Crystal & Case & Method & Remark & Result \\
\hline
Ge(100)-(2×1):F with one F per dimer atom & etch step (*Ge)GeF3 + HCl(g) → *GeH + GeClF3(g) (HCl breaking the last Ge-Ge back bond; once the site has reacted with 2 F2), lateral cell size: 1.28 nm² & HSE06-D3(BJ)//r2SCAN+rVV10 & its k-points omit Γ, so the gap may be too wide & calculated E$_{gap}$ (thin slab, incl. surface states, before reaction) 1.82 eV; pre-reaction highest occupied energy level of the slab with respect to vacuum -7.82 eV; lowest unoccupied level of the slab relative to the vacuum level before reaction -5.99 eV \\
β-phase Si$_3$N$_4$(0001) with 6.0 Si-H and 6.0 NH per square nanometre & etch step (*N)2(*NH)SiH + HCl(g) → (*N)2(*NH)SiCl + H2(g) (HCl replacing H), lateral cell size: 1.50 nm² & HSE06-D3(BJ)//r2SCAN+rVV10 & - & calculated E$_{gap}$ (thin slab, incl. surface states, before reaction) 4.92 eV; pre-reaction highest occupied energy level of the slab with respect to vacuum -5.74 eV; lowest unoccupied level of the slab relative to the vacuum level before reaction -0.82 eV; calculated E$_g$ of the thin slab at the TS, surface states included 4.93 eV; calculated post-step slab gap (thin slab, incl. surface states, free of gaseous products) 4.95 eV; slab HOMO energy vs. vacuum after reaction, with any gas-phase product removed -5.94 eV \\
Si0.5Ge0.5(100)-(2×1), with one H on each dimer atom & etch step (*Ge)2(*SiH)Ge• + CF4(g) → (*Ge)2(*SiH)GeF + CF3(g) (the dangling bond taking F from CF4), 1.22 nm² cell & HSE06-D3(BJ)//r2SCAN+rVV10 & its k-points omit Γ, so the gap may be too wide; one random arrangement of the alloy & calculated E$_{gap}$ (thin slab, incl. surface states, before reaction) 1.24 eV; pre-reaction highest occupied energy level of the slab with respect to vacuum -5.15 eV; lowest unoccupied level of the slab relative to the vacuum level before reaction -3.92 eV; calculated E$_g$ of the thin slab at the TS, surface states included 1.16 eV; calculated post-step slab gap (thin slab, incl. surface states, free of gaseous products) 2.04 eV; slab HOMO energy vs. vacuum after reaction, with any gas-phase product removed -5.60 eV \\
α-cristobalite SiO2(101) with 4.9 NH2 per nm² & etch step (*O)2SiF2 + HF(g) + H2O(g) → (*O)SiF3 + *OH + H2O(g) (HF breaking the Si-O back bond, with H2O as the proton's relay; once the site has reacted with 1 HF), 1.63 nm² cell & HSE06-D3(BJ)//r2SCAN+rVV10 & the surface is metastable, as it has a lower form & calculated E$_{gap}$ (thin slab, incl. surface states, before reaction) 6.05 eV; pre-reaction highest occupied energy level of the slab with respect to vacuum -6.88 eV; lowest unoccupied level of the slab relative to the vacuum level before reaction -0.83 eV; calculated post-step slab gap (thin slab, incl. surface states, free of gaseous products) 5.92 eV; slab HOMO energy vs. vacuum after reaction, with any gas-phase product removed -6.81 eV; slab LUMO energy vs. vacuum after reaction, with any gas-phase product removed -0.89 eV \\
Si(100)-(2×1):H with one H per dimer atom & etch step (*Si)2(*SiH)SiH + OH(g) → (*Si)2(*SiH)Si• + H2O(g) (OH• taking H), lateral cell size: 1.18 nm² & HSE06-D3(BJ)//r2SCAN+rVV10 & its k-points omit Γ, so the gap may be too wide & calculated E$_{gap}$ (thin slab, incl. surface states, before reaction) 2.12 eV; pre-reaction highest occupied energy level of the slab with respect to vacuum -5.50 eV; lowest unoccupied level of the slab relative to the vacuum level before reaction -3.38 eV; calculated post-step slab gap (thin slab, incl. surface states, free of gaseous products) 1.47 eV; slab HOMO energy vs. vacuum after reaction, with any gas-phase product removed -5.30 eV; slab LUMO energy vs. vacuum after reaction, with any gas-phase product removed -3.83 eV \\
(11$\bar{2}$0) face of AlN, otherwise bare & reaction H2O(g) + C2H5* → OH* + C2H6(g) (exchange with a surface group; the molecule's H atom bonds to the surface group's C atom, and the rest of the molecule stays on the surface) at a surface Al atom, with H bonded to a neighboring N, cell area 1.07 nm² & HSE06-D3(BJ)//r2SCAN+rVV10 & its k-points omit Γ, so the gap may be too wide & calculated energy gap of the unreacted thin slab including surface states 4.04 eV; vacuum-aligned highest occupied eigenvalue of the initial slab -6.12 eV; slab LUMO energy relative to vacuum before the reaction step -2.08 eV; calculated E$_{LUMO}$ − E$_{HOMO}$ of the thin slab after the step (surface states counted, any volatile product removed) 4.31 eV; slab HOMO energy vs. vacuum after reaction (any gas-phase product removed) -6.47 eV; energy of the slab's lowest unoccupied state relative to the vacuum level after reaction and removal of any gas-phase product -2.16 eV \\